Calculated properties

C1 Se1 Ta2 (11$\bar{2}$0) (P$\bar{6}$m2), 9.5 Å film by PBE => mean NN distance 2.286 Å, height difference between the highest and lowest nuclei in the film 8.873 Å, shortest interatomic distance d$_{min}$ 2.037 Å